Computed values

Ru_i diffusion along the Σ3 (111)[1-10] symmetric tilt boundary in RuAl (CsCl type) was studied in RPBE (remark: not checked against measurements), where its E_segr vs the same defect in bulk RuAl (<0 = bound) equals -3.92 eV.